Simulation summary

At the WC level, NaPbMnH6 [F-43m] shows a mean density of states in a window of roughly ±0.2 eV centred on E_F of 0.357 states/eV per atom, an electron spin polarization in an energy window around E_F of -100 %, a Voigt–Reuss–Hill shear modulus of 18.72 GPa, a Hill Young's modulus E_H of 48.23 GPa, a single-crystal elastic constant C11 of 65.08 GPa and a single-crystal elastic constant C12 of 24.37 GPa.